Crystal, Case, Theory, Remark, Adsorption energy of the reactant before it reacts (negative values mean binding) [eV], Reaction energy relative to the separated reactants [eV]
otherwise H-terminated Si(001)-(2×1) with rebonded SB steps, "reaction SiHCl3(g) → SiHCl2* + Cl* (dissociative adsorption; SiHCl2 goes to the Ge atom and Cl to the Si atom) at two neighbouring rebonded atoms at a step's foot (bare Si and bare Ge), A = 4.73 nm² per surface cell", r2SCAN+rVV10, not checked against measurements, -0.39, -2.29